Calculated properties

We ran r2SCAN meta-GGA on SrCu2F8 (I-4) and found that its electron eff. mass (ab plane) is 12 m_0.
We ran r²SCAN+rVV10 shifted to the HSE06 gap on Rb2Sm2PaTe6 (C2/m) and found that its refractive index at 589 nm normal to the ab plane is 2.30, its nb(589 nm) is 2.62 and its real part of the refractive index for E ∥ a at 589 nm is 2.62.